Calculated properties

Within DFT-PBE, Ta3PdH3 (space group Pmma, orthorhombic) is found to have a density of 14.39 g/cm³, an energy above competing phases of 44 meV/atom, a cohesive energy of 5.15 eV/atom and a states at Fermi level of 0.33 per eV per atom.

Hg3CdS4 (space group P3_121, trigonal) was studied in DFT-r2SCAN, where its density equals 7.43 g/cm³, its energy above competing phases equals 49 meV/atom and its cohesive energy equals 2.12 eV/atom.

CuMnO3 (space group Im-3, cubic) was studied in DFT-r2SCAN, where its density equals 6.09 g/cm³, its energy above competing phases equals 94 meV/atom, its cohesive energy equals 4.54 eV/atom and its states at Fermi level equals 0.61 per eV per atom.

Cr2S2Cl (space group Pnma, orthorhombic) was studied in DFT-r2SCAN, where its density equals 3.46 g/cm³, its energy above competing phases equals 102 meV/atom and its cohesive energy equals 3.87 eV/atom.

RaSr2I2Br4 (space group P-3m1, trigonal) was studied in vdW-DF3-opt2, where its density equals 4.70 g/cm³.

MnPO4·H2O (space group C2/c, monoclinic) was studied in r2SCAN+U+rVV10, where its density equals 3.19 g/cm³ and its energy above competing phases equals -36 meV/atom.

AuBe2 (space group P-62m, hexagonal) was studied in DFT-r2SCAN, where its density equals 10.57 g/cm³, its cohesive energy equals 3.66 eV/atom and its states at Fermi level equals 0.18 per eV per atom.

Within r2SCAN+U, Na5Fe3O8 (space group P4_32_12, tetragonal) is found to have a density of 3.96 g/cm³.

Within DFT-r2SCAN, Ca2RuSi2 (space group C2/m) is found to have a density of 3.80 g/cm³, a cohesive energy of 4.58 eV/atom and a states at Fermi level of 0.46 per eV per atom.

Within DFT-r2SCAN, LuThAu2 (space group Amm2) is found to have a density of 13.56 g/cm³, an energy above competing phases of -2 meV/atom, a cohesive energy of 5.08 eV/atom and a states at Fermi level of 0.61 per eV per atom.

Within DFT-PBE, β-cristobalite AlPO4 (space group F-43m) is found to have a density of 1.88 g/cm³, an energy above competing phases of 16 meV/atom and a cohesive energy of 5.85 eV/atom. When AlPO4 (trigonal, P3121) is measured, the density is 2.56 g/cm³ (single crystal, 298 K).

Within DFT-r2SCAN, ThCr2Si2-type TlCo2Se2 is found to have a density of 7.64 g/cm³, an energy above competing phases of 47 meV/atom, a cohesive energy of 3.59 eV/atom and a states at Fermi level of 0.47 per eV per atom.

Sc2W3O12 (scandium tungstate) (space group P622, hexagonal) was studied in DFT-r2SCAN, where its density equals 4.61 g/cm³, its energy above competing phases equals 129 meV/atom and its cohesive energy equals 6.55 eV/atom. When Sc2W3O12 (Pbcn) is measured, the density is 4440 kg/m³.

Within DFT-r2SCAN, CaAuSi (space group P-6m2, hexagonal) (no spin) is found to have a density of 6.72 g/cm³, a cohesive energy of 4.11 eV/atom and a states at Fermi level of 0.39 per eV per atom.

Co3Ni2Pt (space group C2/m, monoclinic) was studied in DFT-r2SCAN, where its density equals 11.73 g/cm³, its cohesive energy equals 4.89 eV/atom and its states at Fermi level equals 0.94 per eV per atom.

VReBr6 (space group P-31m, trigonal) was studied in r2SCAN+U+rVV10, where its density equals 5.28 g/cm³ and its energy above competing phases equals 16 meV/atom.

Within r2SCAN+rVV10, KNp2Se6 (space group Immm) is found to have a density of 6.53 g/cm³, an energy above competing phases of -40 meV/atom, a cohesive energy of 4.40 eV/atom and a states at Fermi level of 0.38 per eV per atom.

Pa2IrAs (space group R-3m, rhombohedral) was studied in DFT-r2SCAN, where its density equals 12.78 g/cm³, its energy above competing phases equals 96 meV/atom, its cohesive energy equals 6.68 eV/atom and its states at Fermi level equals 1.24 per eV per atom.

Tl4Hg3O4 (space group P2/m, monoclinic) was studied in DFT-r2SCAN, where its density equals 9.44 g/cm³ and its cohesive energy equals 2.48 eV/atom.

RhSn4 (space group P4/nbm, tetragonal) was studied in DFT-r2SCAN, where its density equals 8.27 g/cm³, its energy above competing phases equals 54 meV/atom, its cohesive energy equals 3.89 eV/atom and its states at Fermi level equals 0.35 per eV per atom.

YAgZnAs2 (space group P3m1) was studied in r2SCAN+rVV10, where its density equals 6.57 g/cm³ and its cohesive energy equals 3.81 eV/atom.

Within r2SCAN+rVV10, Cs2HgF4 (space group I4/mmm) is found to have a density of 5.91 g/cm³, an energy above competing phases of -5 meV/atom and a cohesive energy of 3.29 eV/atom.

Within r2SCAN+rVV10, thallium indium disulfide-II (space group R-3m, rhombohedral) is found to have a density of 6.69 g/cm³, an energy above competing phases of -41 meV/atom and a cohesive energy of 3.50 eV/atom.

ZrNb2B2 (space group P4/mbm, tetragonal) was studied in DFT-r2SCAN, where its density equals 7.43 g/cm³, its energy above competing phases equals 118 meV/atom, its cohesive energy equals 6.76 eV/atom and its states at Fermi level equals 0.51 per eV per atom.

perovskite sodium nickel fluoride was studied in r2SCAN+rVV10, where its density equals 4.17 g/cm³, its energy above competing phases equals -25 meV/atom and its cohesive energy equals 4.34 eV/atom.

CoTeO4 (space group I4_1md, tetragonal) was studied in r2SCAN+rVV10, where its density equals 6.31 g/cm³, its cohesive energy equals 4.33 eV/atom and its states at Fermi level equals 0.239 per eV per atom.

Cs4CoFe3O8 (space group P1, triclinic) was studied in r2SCAN+U, where its density equals 4.95 g/cm³ and its energy above competing phases equals 4 meV/atom.

Within r2SCAN+rVV10, LaAcCl6 (space group Pmma, orthorhombic) is found to have a density of 4.66 g/cm³ and a cohesive energy of 4.88 eV/atom.

Cs2CuVS4 (space group Fddd, orthorhombic) was studied in r2SCAN+rVV10, where its density equals 3.69 g/cm³, its energy above competing phases equals -23 meV/atom and its cohesive energy equals 4.12 eV/atom.

Within r2SCAN+U, Pt2CrO6 (space group P4_2/mnm, tetragonal) is found to have a density of 9.50 g/cm³, an energy above competing phases of -3 meV/atom and a states at Fermi level of 0.37 per eV per atom.

LaCo2Ga (space group Pmma) was studied in DFT-PBE, where its density equals 7.54 g/cm³, its energy above competing phases equals 38 meV/atom, its cohesive energy equals 4.53 eV/atom and its states at Fermi level equals 1.49 per eV per atom.

Within r2SCAN+rVV10, AgH4BO4 (space group C2) is found to have a density of 3.88 g/cm³ and a cohesive energy of 4.30 eV/atom.